DFT results

Calculations on LiLa2Al3 in #166 with r²SCAN yield a 5d-projected electron count per La site in the occupied bands of 2.4, an occupied La 5d band centre relative to E_F of -1.70 eV, a 4f-projected electron count per La site in the occupied bands of 0.1, an occupied La 4f band centre relative to E_F of -1.08 eV, a 3p-projected electron count per Al site in the occupied bands of 2.2 and an occupied Al 3p band centre relative to E_F of -2.13 eV.
Calculations on YScRuO6 in #163 with r²SCAN yield an on-site magnetic moment m_Ru of 1.13 μ_B and an on-site magnetic moment m_O of 0.06 μ_B.
With r2SCAN+rVV10, we obtain for C14H8Br2 in #4 an elastic stiffness C46 of 1.8 GPa.
With r²SCAN, we obtain for La3YAu4 in #123 a computed E_gap with SO coupling of 0.00 eV.
Calculations on Mg8RhBi2 in #12 with r²SCAN yield a plasma frequency ω_p of 3.61 eV, a r.m.s. Fermi speed of 5.91 ×10⁵ m/s, a ρ_0λ product of 24.0 ×10⁻¹⁶ Ω m², a minimum plasma energy ħω_p of 3.32 eV, a maximum Drude plasma frequency of 3.81 eV and a resistivity–mean free path product along the best axis of 22.6 ×10⁻¹⁶ Ω m².
With r²SCAN, we obtain for BaNi2Zn in #166 a shear modulus G of 25.7 GPa, a Young's modulus E of 68.2 GPa, a Poisson's coefficient ν of 0.33, a mass density of 6.44 g/cm³, a bulk modulus (K) of 63.2 GPa and an elastic anisotropy index Aᵁ of 3.4.
With r²SCAN, we obtain for PbFCl-type PrOCl in P4/nmm an elastic stiffness C11 of 150 GPa, an elastic stiffness C12 of 51.5 GPa, an elastic stiffness C13 of 60.4 GPa, an elastic stiffness C33 of 104 GPa, an elastic stiffness C44 of 32.9 GPa and an elastic stiffness C66 of 58.9 GPa.
With r²SCAN, we obtain for CrNi2Rh5 in #139 an average QTAIM atomic volume of Cr of 9.4 Å³, an average QTAIM atomic volume of Ni of 10.6 Å³ and an average QTAIM atomic volume of Rh of 14.6 Å³.
Calculations on Ag7MnF12 in #2 with r2SCAN+U yield a computed electronic band gap of 0.00 eV.
Calculations on Ti2PdZn2 in #65 with r²SCAN yield a shear modulus G of 50.1 GPa, a Young's modulus E of 133 GPa, a Poisson's coefficient ν of 0.33, a mass density of 7.29 g/cm³, a bulk modulus (K) of 129 GPa and an elastic anisotropy index Aᵁ of 5.0.
With r2SCAN+rVV10, we obtain for FrK2Br3 in P-3m1 an atomic volume of 39.4 Å³ per atom.
With r2SCAN+rVV10, we obtain for C30H28N2S16 in #2 a distance between the nearest carbon and hydrogen atoms of 1.08 Å, a distance between the nearest carbon and nitrogen atoms of 1.33 Å, a d_NN(C–C) of 1.35 Å and a distance between the nearest carbon and sulfur atoms of 1.73 Å.
With r2SCAN+SOC, we obtain for CsAgZn2Cl6 in #15 a spin splitting of the valence band of 0.00 meV, a spin-splitting coefficient α_VB of 0.00 eV Å, a conduction-band spin splitting of 0.00 meV and a linear spin-splitting coefficient of the conduction band of 0.00 eV Å.
With r²SCAN, we obtain for CaTi3O7 in #62 an energy spacing of the two uppermost valence bands of 0.00 eV.
Calculations on Y2MgSe3 in I4/mmm with r²SCAN yield a reflectance at 450 nm of 14 %, a reflectance at 550 nm of 41 %, a reflectance at 633 nm of 42 % and a reflectance at 650 nm of 42 %.
With r2SCAN+rVV10, we obtain for PaHSeCl in #160 an absorption cross section per particle volume (C_abs/V) for a small sphere immersed in water, 400 to 700 nm of 2.1 μm²/μm³ and an absorption cross section per particle volume (C_abs/V) for a small sphere immersed in water, 700 to 1350 nm of 2.4 μm²/μm³.